Simulation summary

theta-Al2O3 (space group C2/m), Mg on Al's site next to a vacancy of O, in its lowest form at each charge by HSE06 hybrid DFT (remark: its two charges lie on unlike sites or axes; not checked against measurements) => ε(+/−) − E_v 3.77 eV, pressure coefficient of the (+1/-1) charge transition level with respect to the valence band edge -8 meV/GPa, pressure coefficient of E_C − ε(+1/-1) 54 meV/GPa
Zn adatom on free-standing O-doped 1H-WSe2 monolayer (one upper-face Se replaced by O), at the first-order saddle point of the penetration path by r2SCAN+rVV10 => distortion energy of the sheet 5.37 eV